Computed values

1. ZrCo6Si6 (P6/mmm, #191): DFT (LDA) (remark: doubtful: the average over energy may be far from the value at the Fermi level itself, and can even change the other way) density of states within about 0.4 eV of the Fermi energy 0.598 states/eV per atom
2. NaPdPb (Fmmm, #69): DFT-PBE density of states within about 0.4 eV of the Fermi energy 0.380 states/eV per atom
3. InAlCO (P3m1), Cd substituting for In, 1 in 9: DFT-PBEsol (remark: doubtful) density of states within about 0.4 eV of the Fermi energy 0.157 states/eV per atom
4. AuIn2 (Fm-3m, #225), neutral H interstitial defect, 24-atom cell: optB88-vdW density of states within about 0.4 eV of the Fermi energy 0.301 states/eV per atom